Simulation summary

cubic lanthanum rhodium telluride LaRhTe (F-43m, cubic)
functional: DFT (r2SCAN)
largest longitudinal piezoelectric stress coefficient: 0.18 C/m²
largest longitudinal piezoelectric strain coefficient: 4.0 pC/N
largest longitudinal piezoelectric voltage coefficient: 19.5 mV m/N
largest piezoelectric shear coefficient: 6.9 pC/N
hydrostatic piezoelectric coefficient: 0.0 pC/N
largest coupling of a longitudinal thickness vibration: 0.1 %

zinc-blende magnesium selenide (F-43m, cubic)
functional: DFT (r2SCAN)
largest longitudinal piezoelectric stress coefficient: 0.25 C/m²
largest longitudinal piezoelectric strain coefficient: 4.8 pC/N
largest longitudinal piezoelectric voltage coefficient: 79.4 mV m/N
largest piezoelectric shear coefficient: 8.4 pC/N
hydrostatic piezoelectric coefficient: 0.0 pC/N
largest coupling of a longitudinal thickness vibration: 1.3 %

cubic Zr-Pd-Sn compound ZrPdSn (F-43m, cubic)
functional: DFT (r2SCAN)
largest longitudinal piezoelectric stress coefficient: 0.12 C/m²
largest longitudinal piezoelectric strain coefficient: 0.9 pC/N
largest longitudinal piezoelectric voltage coefficient: 4.6 mV m/N
largest piezoelectric shear coefficient: 1.6 pC/N
hydrostatic piezoelectric coefficient: 0.0 pC/N
largest coupling of a longitudinal thickness vibration: 0.0 %